{"formula": "CsRb3Th2Te6", "sg": "C2/m", "xc": "r2SCAN+rVV10", "barycentre of the filled part of the Th 5f band referenced to the valence band edge Ev [eV]": -0.96, "Te 5s electron count per atom (filled states)": 1.7, "barycentre of the filled part of the Te 5s band referenced to the valence band edge Ev [eV]": -9.87, "Te 5p electron count per atom (filled states)": 4.8, "barycentre of the filled part of the Te 5p band referenced to the valence band edge Ev [eV]": -1.38}
{"formula": "Co15Ti2Y2", "sg": "R-3m, No. 166", "xc": "DFT (r2SCAN)", "μ0M [T]": 1.00, "spin polarisation P(EF) [%]": -40}
{"formula": "ZnPd9Zr2", "sg": "P4/mmm, No. 123", "xc": "DFT (r2SCAN)", "stiffness matrix element C11 [GPa]": 238, "stiffness matrix element C12 [GPa]": 148, "stiffness matrix element C13 [GPa]": 147, "stiffness matrix element C33 [GPa]": 226, "stiffness matrix element C44 [GPa]": 96.6, "stiffness matrix element C66 [GPa]": 87.8}
{"formula": "AgLi2Sb", "sg": "F-43m, No. 216", "xc": "DFT (r2SCAN)", "electron effective mass [m0]": 0.15}